Computed values

| Crystal | Symmetry | System | Theory | Remark | Result |
|---|---|---|---|---|---|
| AlB3N4 | Imm2 | - | DFT (r2SCAN) | doubtful | harmonic average of the effective mass of holes over crystal directions 1.142 m0 |
| Ti3Si3N8 | P-6 | - | DFT (PBEsol) | - | harmonic average of the effective mass of holes over crystal directions 1.794 m0 |
| strontium lanthanum gallate (SrLaGaO4) | I4mm | +1% axial strain in the [110] direction | DFT (PBEsol) | - | harmonic average of the effective mass of holes over crystal directions 2.277 m0; energy difference ΔE with respect to the unstrained lattice 0.664 meV per atom; applied uniaxial stress (σ > 0 for tension) 1.782 GPa |
| ordered MoSe0.25S1.75 | Cm | +2.25% biaxial strain in (001), no Poisson relaxation | PBE+D3(BJ) | - | harmonic average of the effective mass of holes over crystal directions 0.760 m0; energy difference ΔE with respect to the unstrained lattice 7.379 meV per atom; ⟨σ_∥⟩ (tension positive) 3.047 GPa |
| Cu2InGaO4 | P-6m2 | - | DFT (PBE) | doubtful | harmonic average of the effective mass of holes over crystal directions 3.126 m0 |
| ZnSn3O4 | I4mm | -2% axial strain in the [001] direction | r2SCAN+D3(BJ) | doubtful | harmonic average of the effective mass of holes over crystal directions 1.032 m0 |
| wurtzite MgO | P63mc | - | WC | - | harmonic average of the effective mass of holes over crystal directions 0.978 m0 |
| CdMgSSe | P3m1 | - | DFT (PBE) | - | harmonic average of the effective mass of holes over crystal directions 0.380 m0 |